First-principles data

- NaCuVF6 (#102): r2SCAN calculated band gap 0.08 eV